Calculated properties

an intermediate of the gas-phase oxidative addition Rh(hfac)(CO) + CH4 → RhH(hfac)(CH3)(CO) (singlet, with both the old and the new bonds; hfac: hexafluoroacetylacetonate) was studied in PW6B95-D3(BJ)//ωB97X-D3(BJ) (remark: not checked against measurements), where its relative enthalpy ΔH at 298 K (isolated reactants taken as zero) equals -60.8 kJ/mol.
Within transition-state theory on RPBE, a single Zr adatom at a close-packed step of fcc Co(100) (remark: the same calculation in r2SCAN+rVV10 missed its lab check on barriers) is found to have a terrace hopping rate per path at 25 °C of 2e+06 s⁻¹, a terrace hopping rate per path at 100 °C of 3e+07 s⁻¹, a terrace hopping rate per path at 250 °C of 6.8e+08 s⁻¹ and a terrace hopping rate per path at 400 °C of 3.8e+09 s⁻¹.
One triplet O2 molecule in amorphous La2Si2O7 (at one cell's bottleneck, in a ring of 2 La, 2 Si and 4 O atoms, centred 2 Å from the nearest atom of the undisturbed glass, closest contact O to O 2.37 Å, at the transition state) was studied in r²SCAN+rVV10 (remark: a learned potential made the glass; bonds of the glass change; the search can miss sites where the gas takes an electron or reacts; a lower path may be missing), where its molecular Bader charge equals -0.22 e, its ratio of the molecule's spin magnetic moment to its gas-phase value equals 0.89, its intramolecular bond length equals 1.249 Å, its largest single-atom displacement of the glass network equals 0.50 Å and its deformation energy of the glass equals 0.76 eV.
Within DFT-LDA, B4 Al0.67Sc0.33N with 2.08% As occupancy of the anion site (zero external stress, single Al32Sc16N47As SQS cell, concerted ferroelectric switching via layered hexagonal geometry) (remark: not checked against measurements) is found to have a polarization switching barrier of 85.1 meV per formula unit, an energy of the polarization-reversed state with respect to the starting state, for a fixed dopant arrangement of 13.1 meV per formula unit and a Psp (half the switching charge along c) of 105.6 μC/cm².
The tin-oxygen pair (Sn_Hf–O_i) in monoclinic HfO2 (P2_1/c) (charge +1, spin 1/2, about C1 symmetry, nucleus: O with 1 Sn at 2.03 Å, 2 Hf at 2.08 to 2.13 Å and 1 O at 2.32 Å, 2.32 Å from the atom with the most spin) was studied in r²SCAN on HSE06 geometries (remark: in a test radical the isotropic part was over 25% off the all-electron value), where its a_iso(¹⁷O) equals -17.5 MHz and its A_dip(¹⁷O) (A∥ = A_iso + 2A_dip) equals -14.2 MHz.
Within PBE0-D3(BJ)/SMD//B3LYP-D4, the aqueous hydrolysis of the Si-N bond of Si(OSiH3)3-NHSiH3 (SiON cluster model) assisted by NH3 (plus 3 explicit H2O, etchant conc. 1 M, proceeding associatively) (remark: this method missed its lab check) is found to have a ΔGRC relative to isolated reactants (T = 25 °C) of 28.5 kJ/mol, a Gibbs free energy of the first transition state (Si-O bond formation) relative to the separated reactants at 25 °C of 56.3 kJ/mol, a G(first intermediate, adduct) − G(separated reactants) at 25 °C of 51.5 kJ/mol, a free energy of intermediate 2 (an adduct) with respect to the isolated reactants at 25 °C of 31.8 kJ/mol, a Gibbs free energy of TS3 (H transfer) relative to the separated reactants at 25 °C of 54.8 kJ/mol and a free energy of adduct intermediate IM3 with respect to the isolated reactants at 25 °C of 28.9 kJ/mol.
thermal ALD of Ni2Al3 on Al-terminated Ni2Al3(10-11) from Ni(Me-amd)2, then AlH(CH3)2 (doses: 10 Pa for 2 s then 100 Pa for 10 s, with 5 s purges, Me-amd: N,N'-dimethylacetamidinate) was studied in a mean-field microkinetic model on RPBE//rev-vdW-DF2 (worse than guessing on published processes) (remark: this model missed its lab check; growth from the precursor alone may be false; the precursor already loosens a ligand as it lands; the model has no sink for the precursor's carbon, so any that stays limits growth; saturation is unsure, as dense layers rebuild the surface; the cycles deposit an excess of the co-reactant's metal, with solid C favoured; the co-reactant alone keeps depositing its own metal), where its net growth per cycle (GPC) of Al at 400 °C equals 8500 atoms/nm² and its net growth per cycle (GPC) of Ni at 400 °C equals 0.00 atoms/nm².
Mn substituting for Co at the Σ5 (310)[001] symmetric tilt grain boundary in fluorite CoSi2 (substituting for Co 0.2 Å from the boundary plane, one solute atom per 0.89 nm²) was studied in r²SCAN (remark: not checked against measurements), where its segregation energy from substitutional solution in the CoSi2 bulk (negative when the solute is bound) equals -1.51 eV.
Os on Zr's site in monoclinic ZrO2 (P21/c) (charge 0, spin 1, about C1 symmetry, nucleus: Zr with 7 O at 2.05 to 2.26 Å, 3.19 Å from the atom with the most spin) was studied in HSE (remark: hardly checked against measurements for such a metal; the isotropic part is numerically unsure by about 3 MHz; the isotropic part lacks core polarization), where its smallest-magnitude principal value of the ⁹¹Zr hyperfine tensor equals -9.19 MHz, its zirconium-91 principal hyperfine coupling (intermediate in magnitude) equals -9.83 MHz and its A(⁹¹Zr) principal value (largest in magnitude) equals -11.9 MHz.
A Cl atom (bonded to Si) of intact adsorbed SiMe2Cl2 on bare Ir(111) (coverage 0.98 per nm²) was studied in RPBE ΔSCF on r²SCAN+rVV10 geometries (remark: not checked against measurements; at best metastable, as a reacted form is lower; the hole is probably overscreened in this small cell; a charge-transfer final state, so the main line may lie higher), where its core-level Cl 2p3/2 binding-energy shift (relative to Cl bonded to Si in gaseous SiMe2Cl2, after adding the adsorbate-free surface's work function) equals -0.51 eV.
Nd:HfO2 in the antipolar Pbca phase, 6.25 cation% Nd, with compensating V_O on 1.56% of O sites (εxx = εyy = 0% referred to the polar phase's (001) plane, this phase's own lowest-energy orientation, one SQS realization, Hf30Nd2O63) was studied in DFT-LDA (remark: not checked against measurements), where its energy difference from the polar Pca2_1 film, E − E_film(Pca2_1) equals -10.5 meV per formula unit.
Within r²SCAN on HSE06 geometries, a substitutional magnesium impurity at the silicon site next to a substitutional vanadium impurity at the silicon site in 4H-SiC (P6_3mc) (4H polytype, charge 0, spin 1/2, on the hexagonal site of Si and the quasi-cubic site of Si, about C1 symmetry, nucleus: Mg with 4 C at 2.06 to 2.16 Å, part of the defect, 2.16 Å from the atom with the most spin) (remark: rough, as it's sensitive to the k-mesh; the isotropic part lacks core polarization) is found to have a ²⁵Mg Fermi contact term a_iso of 5.41 MHz and a b(²⁵Mg) = (A∥ − a)/2 of -3.13 MHz.
Within r²SCAN+rVV10, polar orthorhombic (Pca21) HfO2 with Gd on 6.25% of the cation sites and F on 3.12% of the anion sites (stress-free, one quasi-random Hf30Gd2O62F2 cell, uniform polarization reversal through the tetragonal structure) (remark: the tetragonal structure is distorted) is found to have a mean distance moved by the anions relative to the cations of 0.560 Å and an average dynamical charge per anion along the switching path of -1.88 e.
Within ωB97X-D3(BJ), the gas-phase reaction Ti(N(CH3)2)4 + cyclo[NHSiH2NHSiH2] → Ti(NHSiH2NHSiH2N(CH3)2)(N(CH3)2)3 (second reactant: a molecular model of a silazane ring of two Si; surface modeled: silicon nitride) (remark: a structure keeps a stray imaginary mode) is found to have a d(Si–N) of the reacting bond in the second reactant of 1.73 Å, a BO_Mayer(Si–N) of the reacting bond in reactant 2 of 1.05 and a Hirshfeld charge q(Si) at the reaction centre of the second reactant of 0.42 e.
the splitting of surface-bound RuCl4 into adsorbed RuCl3 and one chlorine adatom on the aluminum-terminated (100) face of RuAl precovered with 16.7 hydrogen atoms per square nanometer (slab area 1.07 × 10⁻¹⁴ cm² per cell) was studied in r²SCAN+rVV10//rev-vdW-DF2 (remark: the same calculation in rev-vdW-DF2 missed its lab check on clean surfaces' barriers; the layer rearranges into a higher form than its reference, and a lower one may exist; any barrier to entering the layer is left out; may be bound too weakly, as this method favours another spin), where its transition-state energy referenced to the vapor-phase reactant equals -6.83 eV.
Within PBEsol on HSE06 geometries, the vacancy-vacancy pair (V_O–V_O) in theta-Al2O3 (charge -1, spin 1/2, on the O site with 3 Al at a mean 1.83 Å and the O site with 3 Al at a mean 1.79 Å, about C1 symmetry, nucleus: Al with 3 O at 1.80 to 1.91 Å, 2.97 Å from the atom with the most spin) is found to have a ²⁷Al CQ of -7.76 MHz and a Voronoi atomic spin population ρ of 0.101 electrons.